First-principles data

crystal, space group, case, method, remark, spin density integrated over the atom's Voronoi cell [electrons]
monoclinic HfO2, P21/c, "C on O's site next to Si on Hf's site, charge +1, spin 1/2, on the O site with 4 Hf at a mean 2.20 Å, about C1 symmetry, nucleus: Si with 3 O at 1.64 to 1.67 Å and 1 C at 1.85 Å, part of the defect, 1.85 Å from the atom with the most spin", DD-PBE0 on HSE06 geometries, this charge is never the stable one, 0.024